{"compound": "amorphous Al₀.₇Ca₀.₃O₁.₃₅/4H-SiC heterojunction", "method": "r²SCAN with hybrid band edges", "remark": "a learned potential made the glass; this method failed a lab check: barrier for electrons", "electron tunneling barrier [eV]": 0.902}
{"compound": "c-BN(111)B contacted by Ti₆O(0001)", "method": "r²SCAN+rVV10 with HSE06 band edges", "remark": "this method failed a lab check: a barrier's change between two metals on one substrate", "ΦBn [eV]": 4.57, "ΦBp [eV]": 1.22}
{"compound": "Pm-3n Nb3Te(100) on Pnma InSbS3(001)", "method": "r²SCAN+rVV10 with HSE06 band edges", "remark": "this method failed a lab check: a barrier's change between two metals on one substrate", "ΦBn [eV]": 0.26, "ΦBp [eV]": 1.89}
{"compound": "LaOF(001) contacted by Mo₂N(001)", "method": "r²SCAN+rVV10 with HSE06 band edges", "remark": "this method failed a lab check: a barrier's change between two metals on one substrate", "ΦBn [eV]": 2.63, "ΦBp [eV]": 3.76}
{"compound": "W₂B contact on InP(110)", "method": "r²SCAN with HSE06 band edges", "remark": "this method failed its lab check", "ΦBn [eV]": 0.22, "ΦBp [eV]": 1.11}
{"compound": "Fddd TiGe2(010) on P63/mmc SrCuAs(0001)", "method": "r²SCAN+rVV10 with HSE06 band edges", "remark": "this method failed a lab check: a barrier's change between two metals on one substrate", "ΦBn [eV]": 0.80, "ΦBp [eV]": -0.27}
{"compound": "FeAs₂(101) contacted by CuAl(001)", "method": "r²SCAN+rVV10 with HSE06 band edges", "remark": "this method failed a lab check: a barrier's change between two metals on one substrate", "ΦBn [eV]": 0.81, "ΦBp [eV]": 0.51}
{"compound": "KNdS₂(101̄4) contacted by Gd₂BiO₂(001)", "method": "r²SCAN+rVV10 with HSE06 band edges", "remark": "this method failed a lab check: a barrier's change between two metals on one substrate; 4f levels left out", "ΦBn [eV]": 0.28, "ΦBp [eV]": 2.79}
{"compound": "Pt₅Ga₃ contact on 3C-SiC(110)", "method": "r²SCAN with HSE06 band edges", "remark": "this method failed its lab check", "ΦBn [eV]": 0.60, "ΦBp [eV]": 1.62}
{"compound": "TaNi₂ contact on In₂AsP(110)", "method": "r²SCAN with HSE06 band edges", "remark": "this method failed its lab check", "ΦBn [eV]": -0.13, "ΦBp [eV]": 0.88}
{"compound": "Cr₃Si contact on Si(110)", "method": "r²SCAN with HSE06 band edges", "ΦBn [eV]": 0.37, "ΦBp [eV]": 0.75}
{"compound": "PdSb contact on 6H-SiC(0001̄)", "method": "r²SCAN with HSE06 band edges", "remark": "this method failed its lab check", "ΦBn [eV]": 1.00, "ΦBp [eV]": 1.91}
{"compound": "amorphous LuO₁.₂₉N₀.₁₄/4H-SiC heterojunction", "method": "r²SCAN with hybrid band edges", "remark": "a learned potential made the glass; this method failed a lab check: barrier for electrons", "electron tunneling barrier [eV]": -0.459}
{"compound": "NbGe₂ contact on AlN(0001)", "method": "r²SCAN with HSE06 band edges", "remark": "this method failed its lab check", "ΦBn [eV]": 2.54, "ΦBp [eV]": 3.07}
{"compound": "Zr contact on AlSb(001)", "method": "r²SCAN with HSE06 band edges", "remark": "this method failed a lab check: a barrier's change between two contacts on one III–V crystal; this method failed a lab check: a barrier's change between two nitrides or other such compounds on Si or Ge", "ΦBn [eV]": 0.81, "ΦBp [eV]": 0.76}
{"compound": "amorphous Ta₀.₉Zr₀.₁O₁.₄₉N₀.₆₄/GaN heterojunction", "method": "r²SCAN with hybrid band edges", "remark": "a learned potential made the glass; this method failed a lab check: barrier for electrons", "electron tunneling barrier [eV]": 0.576}